| formula | space group | case | functional | remark | result |
|---|---|---|---|---|---|
| bare Mo(110) | - | reaction [C2H5O]* + Ru(tmm)(CO)3 → [C2H5O]Ru(tmm)(CO)2* + CO (Ru(tmm)(CO)3 = tricarbonyl(trimethylenemethane)ruthenium) at a full inhibitor layer of ethanol (bound by EtOH → C2H5O* + ½ H2; 5.9 per nm²), less one molecule per cell,, 1.54 nm² cell | rev-vdW-DF2//r²SCAN+rVV10 | not checked against measurements; a lower path may exist; from a constrained structure, not a true saddle; the reference layer relaxed to a lower form; the top may be a constrained point on the way into the layer | transition-state energy referenced to the reactants at infinite separation 0.82 eV |
| CoSi2 | Fm-3m | randomly placed B atoms on Si sites, 2.9 per 100 lattice sites, or 4% of the Si sites | PBEsol | - | density of states at the Fermi level 0.33 states/(eV atom) |
| gaseous ScCl3⁺ | - | doublet, cation of: scandium trichloride | ωB97X-D3(BJ) | - | Sc Hirshfeld charge 0.93 e; least positive Hirshfeld charge at a single Cl center -0.09 e; most positive stockholder (Hirshfeld) charge of any Cl atom 0.08 e; spin population (Hirshfeld) of the scandium atom 0.00; min. Hirshfeld spin on one Cl atom 0.00; most positive spin population of an individual chlorine atom from Hirshfeld analysis 0.50 |
| AlH(CH₃)₂Cl adsorbed on an aluminum-terminated γ-TiAl(110) slab | - | - | RPBE//rev-vdW-DF2 | the same calculation in rev-vdW-DF2 missed its lab check; a bond is so stretched that an adsorbate may be little more than its pieces; some starts fell apart, so it may be short-lived | formation energy relative to Al(s), CH₄(g), HCl(g) and H₂(g) -0.11 eV |
| electron-induced dipolar dissociation of gaseous CF₂ClBr into F⁻ and CFClBr⁺ | - | - | CCSD(T)//ωB97X-D3(BJ) | not checked against measurements | thermodynamic threshold energy at 0 K 9.62 eV |
| Au adatom on free-standing monolayer h-BN | - | - | HSE06 | the conduction band edge is a weakly bound state; such values missed their lab check | Ec − ε(0/+) 5.30 eV; Ec − ε(-/0) 2.00 eV |
| second intermediate in the aqueous cleavage of the Si-O bond of Si(C3H7)(OH)2-OSiH3 (a cluster model of a low-k film or a silane's monolayer) by HF with H3O⁺ | - | 3 further explicit waters, etchant at 1 mol/L, its parts already together, associative path; at this point: adduct | B3LYP-D4/C-PCM | - | silicon–oxygen separation along the bond to the leaving group 2.064 Å; d(Si–F) of the new bond 1.687 Å; angle between the newly bound group and the leaving group at the reaction center 172 deg |
| clean Si(001)-2×1 | - | reaction Ga(CH3)3(g) → Ga(CH3)2* + CH3* (dissociative adsorption; the two halves go to the two atoms of one dimer) at whichever two nearby dimer atoms give the lowest path (bare Si and bare Si), 2.36 nm² cell | rev-vdW-DF2//r²SCAN+rVV10 | not checked against measurements | adsorption energy of the reactant before it reacts (negative values mean binding) -0.48 eV; product energy referenced to the separated reactants -2.64 eV |
| O_Al in CuAl₂(001) (θ phase, Al termination, depth 2.3 Å) | - | relaxed O position: off-site | RPBE on rescaled rev-vdW-DF2 geometries | the same calculation in rev-vdW-DF2 missed its lab check on pure metals; metastable, as the impurity lies lower away from the site | E_f(O_Al) referenced to H₂O(g) − H₂(g) and solid Al 0.01 eV; energy change on moving the impurity to this site from an equivalent site 4.7 Å below the surface 0.13 eV |
| the gas-phase reaction Mo(CO)5(CNMe) → Mo(CO)5 + CNMe | - | CNMe: methyl isocyanide | a collision-limit estimate on ωB97M-V//PBE0-D3(BJ) | not checked against measurements | upper bound on log10(k∞/s⁻¹) at 200 °C -0.7; upper bound on log10(k∞/s⁻¹) at 300 °C 2.6; upper bound on log10(k∞/s⁻¹) at 400 °C 5.0 |
| orthorhombic CdAuSr | Pnma | structure optimized with r2SCAN, axes chosen so that c > a > b | LAK | - | average Fermi velocity 6.21 ×10⁵ m/s |
| OH/H-terminated Si₀.₅Ge₀.₅(100) (OH on Si and H on Ge of each dimer, alternating sides along the row) | - | surface Si atom (bonded to Si and Ge, and to 2 O of the adsorbate; 1.3 Å below the adsorbate-free surface's top heavy atom) beside reacted H2O2 (split into O (on Si), OH (on Si) and H2O (with OH from the slab, with no bond to the surface)), adsorbed at an areal density of 0.82/nm² | r²SCAN on r²SCAN+rVV10 geometries | one random arrangement of the alloy; other products may be lower | Si Bader charge (ground state) 1.74 e; atoms-in-molecules (AIM) charge on Si with the core vacancy present and its charge counted 1.15 e |
| gaseous SnF4(py) | - | py: pyridine | PBE0-D3(BJ) | - | dipole moment 9.43 D; HOMO energy, E_HOMO -9.07 eV; calculated frontier orbital energy gap 6.55 eV; zero point energy 262.2 kJ mol⁻¹; absolute entropy at 298 K (standard state) 454 J/(mol K); harmonic frequency of the strongest IR band 635 cm^-1 |
| 4-layer stack of H-MoTe2 in AbA BcB CaC AbA stacking | - | stacking written from the bottom layer up, anion sites capitalized, field-effect doping with two symmetric gates, 300 K electronic temperature, no relaxation upon doping | r²SCAN+rVV10 | not checked against measurements | fraction of holes in layer 1 from the bottom at p = 3×10¹³ cm⁻² 0.22; fraction of holes in layer 2 from the bottom at p = 3×10¹³ cm⁻² 0.17; fraction of holes in layer 3 from the bottom at p = 3×10¹³ cm⁻² 0.19; fraction of holes in layer 4 from the bottom at p = 3×10¹³ cm⁻² 0.42; fraction of holes in layer 1 from the bottom at p = 1×10¹³ cm⁻² 0.07; fraction of holes in layer 2 from the bottom at p = 1×10¹³ cm⁻² 0.19 |
| low-density amorphous InGaZnO₄ (4.75 g/cm³) | - | O atom (bonded to 2 Ga and 1 Zn; 3.42 Å from the defect) at interstitial H (charge -1; as H on metal; nearest metals Ga at 1.6 Å, Zn at 2.1 Å, Ga at 3.2 Å, Zn at 3.4 Å and In at 3.7 Å) | LAK on r²SCAN geometries | such values missed their lab check; a learned potential made the glass; usually not the lowest form at this charge | electric quadrupole coupling constant C_Q of the O-17 nucleus 4.27 MHz |
| 4H-SiC | - | Mo interstitial, 4H, charge q = 0, n_def = 1 × 10²⁰ cm⁻³ | PBEsol (partly with r²SCAN force constants) + T-matrix and Boltzmann transport | the same calculation in r2SCAN missed its lab check; from a small supercell, whose images affect the defect strongly; the force constants are rough | 300 K lattice thermal conductivity k⊥c 145 W/(m K); c-axis lattice thermal conductivity κL at room temperature 134 W/(m K) |
| the reaction Si3H8* → SiH3SiH2* + SiH3* on Si-terminated C54-TiSi2(111) precovered with 8.8 Si per nm² | - | 1.36 nm² cell | optB88-vdW//rev-vdW-DF2 | the same calculation in rev-vdW-DF2 missed its lab check on clean surfaces' barriers; it binds differently on the clean surface | ETS(covered) − ETS(clean), both relative to the gas phase 0.76 eV |
| gas-phase dissociative electron attachment e⁻ + AlMe2(NEtMe) → AlMe(NEtMe) + CH3⁻ | - | - | PBE0-D3(BJ)//ωB97X-D3(BJ) | not checked against measurements | thermodynamic threshold energy at 0 K 3.49 eV |
| polar orthorhombic (Pca21) Hf₀.₅Zr₀.₅O₂ with Y on 6.25% of the cation sites and compensating vacancies on 1.56% of the O sites | - | (001) thin film, in-plane biaxial strain -1%, one Hf₁₅Zr₁₅Y₂O₆₃ quasirandom supercell, homogeneous ferroelectric switching along the polar/spacer layer-exchange path | r²SCAN+rVV10 | not checked against measurements | transition-state energy for polarization switching, relative to the initial polar state 51.7 meV per formula unit; end-point energy difference of the switching path (final minus initial) at fixed dopant arrangement 20.7 meV per formula unit; switched charge density along c divided by two (Ps) 51.5 μC cm⁻² |
| gas-phase dissociative ionization e⁻ + PMe2(OtBu) → PMe(OtBu)⁺ + CH3 + 2 e⁻ | - | - | PBE0-D3(BJ)//ωB97X-D3(BJ) | not checked against measurements | thermodynamic threshold energy at 0 K 9.79 eV |
| surface reaction CCHC_ads → CHC_ads + C_ads over Ru(0001) | - | - | harmonic transition-state theory on RPBE//rev-vdW-DF2 | - | log10 of the rate constant of the forward reaction in s⁻¹ at 200 °C 3.7; log10 of the rate constant of the forward reaction in s⁻¹ at 300 °C 5.5; log10 of the rate constant of the forward reaction in s⁻¹ at 400 °C 6.7; log10 of the reverse rate coefficient in s⁻¹ per surface site at 300 °C, for unit coverages of the reacting species 2.3 |
| amorphous In-Ga-Zn oxide (In:Ga:Zn = 2:3:1) | - | Zn atom (bonded to 4 O at 1.98 to 1.99 Å), defect-free, quenched sample 2 | HSE06 on r²SCAN geometries | such values missed their lab check; a learned potential made the glass | C_Q (e²qQ/h) of ⁶⁷Zn 3.0 MHz |
| reaction MoOCl4(g) + 5 SiH4(g) → MoSi2(s) + 2 SiCl2(g) + SiO(g) + 10 H2(g) | - | - | optB88-vdW//rev-vdW-DF2 | this method missed its lab check, putting depositions too far uphill | electronic contribution to the reaction energy 0.50 eV; ΔG at 200 °C with each gas at 1 bar -3.89 eV; ΔG at 300 °C with each gas at 1 bar -4.72 eV; ΔG at 400 °C with each gas at 1 bar -5.56 eV |
| amorphous SiO₂ surface bearing 4.1 OH groups per nm² | - | reaction O-H* + WCl5 → O-WCl4* + HCl at a full inhibitor layer of acetic acid (bound by AcOH + OH* → C2H3O2* + H2O; 3.4 per nm²), less one molecule per cell,, in-plane cell area 1.45 nm² | optB88-vdW//r²SCAN+rVV10 | not checked against measurements; an unconfirmed saddle; one patch of a glass that a learned potential made; the slab has a lower form | transition-state energy referenced to the reactants at infinite separation -0.06 eV; surface reaction barrier starting from the adsorbed state 1.23 eV; TS energy on the inhibited surface relative to that on the uninhibited surface, each at its best site 0.48 eV |
| (-111)-oriented monoclinic ZrO₂ after surface hydroxylation (4.5 × 10¹⁴ OH/cm² in bridging sites) | - | Cl atom (in Cl3Hf; bonded to Hf, and to Zr of the surface; accepting an H bond from O) of the adsorbed product of the step O-H* + HfCl4 → O-HfCl3* + HCl, adsorbed at an areal density of 0.75/nm² | PBEsol ΔSCF on r²SCAN+rVV10 geometries | not checked against measurements; the product may have lower forms | ΔBE(Cl 2p3/2) vs. Cl bonded to Hf in HfCl₄(g) -2.65 eV |
| amorphous HfO2 with 6.7 OH per nm² | - | reaction [C2H5O]* + HfI4 → I* + [C2H5O]HfI3 at a full inhibitor layer of ethanol (bound by EtOH + OH* → C2H5O* + H2O; 5.9 per nm²), 1.19 nm² cell, gas at 10 Pa | transition-state theory on ωB97M-V//r²SCAN+rVV10 | not checked against measurements; in the adsorbed product the ligand only bridges to the surface; one patch of a glass that a learned potential made; other bonds change too; with estimated vibrations | log10 of the rate coefficient for desorption of the gaseous product in s⁻¹ at 250 °C 9.0 |
| Ta adatom on the Al termination of DO22 Al₃Ta(001) | - | most stable bulk-truncated termination | PBEsol | the same calculation in r2SCAN missed its lab check on pure metals' adatoms; its lowest form is Ta on Al's site plus Al adatom; this ideal face wouldn't be stable in equilibrium | migration barrier 3.19 eV; total activation energy of diffusion (E_form + E_mig), stoichiometric crystal at 300 °C 4.33 eV; saddle-point energy relative to the unreconstructed defect 1.16 eV |
| elementary step Ir(cyclo[CCHCHCHCH])(CO)₂(ads) → Ir(CO)₂(ads) + cyclo[CCHCHCHCH](ads) on the Ir(111) surface | - | - | harmonic transition-state theory on optB88-vdW//rev-vdW-DF2 | the same calculation in rev-vdW-DF2 missed its lab check on barriers | log10 of the rate constant of the forward reaction in s⁻¹ at 200 °C 5.7; log10 of the rate constant of the forward reaction in s⁻¹ at 300 °C 7.1; log10 of the rate constant of the forward reaction in s⁻¹ at 400 °C 8.1; log10 of the reverse rate coefficient in s⁻¹ per surface site at 300 °C, for unit coverages of the reacting species 12.8 |
| amorphous Al₂O₃ surface bearing 7.2 OH groups per nm² | - | MoO2Cl2 adsorbed on a full inhibitor layer of (diethylamino)trimethylsilane (bound by SiMe3(NEt2) + H* → SiC3H9* + C4H11N; 2.7 per nm²), less one molecule per cell,, in-plane cell area 1.11 nm² | transition-state theory on optB88-vdW//r²SCAN+rVV10 | not checked against measurements; one patch of a glass that a learned potential made; the slab has a lower form; with estimated vibrations | Arrhenius activation energy of molecular desorption at 400 °C 1.19 eV; log10 of the rate constant for non-dissociative desorption in s⁻¹ at 250 °C 6.3; log10 of the rate constant for non-dissociative desorption in s⁻¹ at 400 °C 8.9; log10 of the rate constant for non-dissociative desorption in s⁻¹ at 550 °C 10.5 |
| the gas-phase dissociative electron attachment e⁻ + IrO2Cl → IrOCl⁻ + O | - | - | r²SCAN-D4//ωB97X-D3(BJ) | not checked against measurements; a ground state's spin is unsure | thermodynamic threshold energy at 0 K 2.63 eV |
| phosphorus–copper neutral-atom pair in isolation | - | lowest electronic state found, relative to the separated-atom limit | scalar-relativistic MP2 | not checked against measurements | interaction energy at a separation of 1.1 Å 35.34 eV; interaction energy at a separation of 1.2 Å 21.86 eV; interaction energy at a separation of 1.3 Å 13.04 eV; interaction energy at a separation of 1.4 Å 7.243 eV; interaction energy at a separation of 1.5 Å 3.425 eV; interaction energy at a separation of 1.6 Å 0.981 eV |
| tetragonal Ni₂LuGe₂ | I4/mmm | - | r2SCAN | not checked against measurements | open-sheet share of the Fermi surface area 75 %; relative Fermi surface area of closed hole-like pockets 22 %; contribution of closed electron sheets to the total Fermi surface area 4 % |